DFT results

CdHgSe2 (I-42d)
functional: GGA-PBEsol
remark: doubtful: two programs disagree under PBEsol
average linear thermal expansion coefficient at 300 K: 2.659 ppm/K

MoSe2 (Pa-3)
functional: BEEF-vdW
mean density of states in a window of roughly ±0.4 eV centred on E<sub>F</sub>: 0.318 states/eV per atom
spin polarisation near the Fermi level: -45.36 %
largest on-site spin moment: 2.006 μB